With r²SCAN, we obtain for Fe$_{4}$Ni$_{15}$Al (space group #123) a crystallographic density D$_{x}$ of 8.65 g/cc, an E$_{hull}$ (compound itself excluded from the hull) of 0 meV/atom, a cohesive energy (E$_{coh}$) of 4.78 eV atom⁻¹ and a density of states at the Fermi energy of 0.53 per eV per atom.
With r2SCAN+rVV10, we obtain for Er$_{5}$Bi$_{2}$ (space group #63) a crystallographic density D$_{x}$ of 10.48 g/cc and a density of states at the Fermi energy of 0.84 per eV per atom.